Computed values

We ran DFT-PBEsol on Ge2BiSbTe2Se3 (Cm) and found that its cell volume per atom is 27.7 Å³ per atom. When Cu2Sb (P4/nmm) is calculated with DFT-PBE, the density of states N(E) averaged over approximately E_F ± 0.2 eV is 0.316 states/eV per atom. When carbon replacing nitrogen (site 2 of 4) in Ge2TiSiN4O2 (P1) (doped with 25% carbon) is calculated with DFT-PBEsol, the calculated widest DOS gap near the Fermi level E_F is 1.500 eV and the calculated energy separation between the highest filled and lowest empty states is 0.726 eV. We ran DFT (r2SCAN) on the (110) surface of AlCuCo (I4mm) (film 6.0 angstroms in thickness) and found that its net spin moment is 0.43 μ_B/atom. We ran DFT-PBE on Cl substituting for O (site 3 of 3) in Mg4ZnO5 (R-3m) (1 in 20) and found that its ΔE_sub is 5.33 eV. When a (0001) film of Zn (t ≈ 7 Å, outermost Zn atoms replaced with Ag) is calculated with RPBE (remark: doubtful), the density of states N(E) averaged over approximately E_F ± 0.2 eV is 0.245 states/eV per atom. We ran PBE+D3(BJ) on a sheet of HfSSe (P3m1) (2 ML) and found that its VBM depth below vacuum is 5.70 eV. When the (100) surface of ordered SrHf0.5Zr0.5O3 (I4/m) (film 11.5 angstroms in thickness) is calculated with DFT-PBEsol, the electron affinity (EA) is 2.12 eV.